Calculated properties

Formula, Space group, Theory, Alloy formation enthalpy from the Amm2 parent compounds Pb3HgSeTe3 and Sn3HgSeTe3 [meV atom⁻¹]
SnPb2HgSeTe3, Pm, DFT-LDA, -2.629